Calculated properties

ωB97X-D3(BJ) gives the reactant complex of the gas-phase ligand exchange SiBr4 + AlI3 → SiBr3I + AlBrI2 (singlet) an entropy change from the isolated reactants at 298 K and 1 bar of -157.6 J/(mol K) and a net Hirshfeld charge on the first reactant moiety of 0.25 e.
harmonic transition-state theory on RPBE//rev-vdW-DF2 predicts that the reaction Zr(N(CH3)2)2(Cp)* → Zr(N(CH3)2)(Cp)* + N(CH3)2* on Al-terminated D023-ZrAl3(110) has a log10 of the rate constant of the forward reaction in s⁻¹ at 200 °C of 7.1, a log10 of the rate constant of the forward reaction in s⁻¹ at 300 °C of 8.3, a log10 of the rate constant of the forward reaction in s⁻¹ at 400 °C of 9.1 and a log10 of the backward rate constant in site⁻¹ s⁻¹ at 300 °C and unit coverages of -1.6.